DFT results

When MnZrO3 (R-3) (+1.6% uniaxial strain along [1-100], other dimensions held) is calculated with rigid-ion Morse (force field), the energy relative to the unstrained cell is 2.576 meV/atom and the uniaxial stress, positive in tension is 4.026 GPa.

When Ge5As3 (P4/mmm) (P4/mmm order with 58% unlike pairs) is calculated with r2SCAN (remark: doubtful: it includes the strain energy of another functional's geometry), the energy relative to the Pm-3m order is 14.47 meV/atom.

When AlCu (Pm-3m) (on the lattice of TiCu) is calculated with PBEsol (remark: without LO-TO splitting), the highest zone-center phonon is 211 cm⁻¹.

When Pb4S3Te (Cc, no. 9) (P1 ordered phase, 42% dissimilar pairs) is calculated with rSCAN (remark: doubtful: it includes the strain energy of another functional's geometry), the energy relative to the C2/m order is -0.555 meV/atom.

When MgMn2Se4 (Fd-3m, no. 227) (in the ferromagnetic phase) is calculated with r2SCAN (remark: doubtful), the density of states within about 0.4 eV of the Fermi level is 0.363 states/eV per atom and the spin polarisation near the Fermi level is 84.16 %.

We ran PBE+U on SrFePO5 (C2, no. 5) and found that its volume is 14.1 Å³ per atom.

When cubic SrNbO3 is calculated with WC (remark: doubtful), the density of states within about 0.2 eV of the Fermi level is 0.237 states/eV per atom.

When YInAlN3 (P21) (+1.2% shear strain between [100] and [010]) is calculated with PBEsol (remark: doubtful), the hole mass (harmonic mean over directions) is 1.881 m_e.

We ran r²SCAN+rVV10 on fcc gold and found that its elastic constant C44 is 30.17 GPa. As measured, it has a C44 of 41.5 GPa (single crystal).

We ran PET-OMAD-S (machine-learned potential) on Pd2ZnBi (Fm-3m) and found that its formation energy is -0.27 eV per atom.

We ran LDA on SrCuOS (Pm, no. 6) (ε_[100] = -2%, uniaxial) and found that its volume is 16.6 Å³ per atom.

We ran PBE+U on BaNi2As2O8 (R-3, no. 148) and found that its formation energy is -1.97 eV per atom.

When In4Al2P5As (Pm) is calculated with PBE, the mean distance from the Al site to its 4 nearest neighbours is 2.424 Å.

We ran r2SCAN on La2ScFeO6 (P4/mmm, no. 123) and found that its density of states within about 0.2 eV of the Fermi level is 0.175 states/eV per atom, its spin polarisation near the Fermi level is 16.56 % and its largest spin moment on one atom is 3.710 μB.

We ran r²SCAN+D3(BJ) on SnSiSSe3 (P3m1, no. 156) and found that its volume is 23.0 Å³ per atom.

When In4N3As (Amm2, no. 38) (-2% (010) biaxial strain) is calculated with GFN1-xTB (tight binding), the volume is 19.0 Å³ per atom.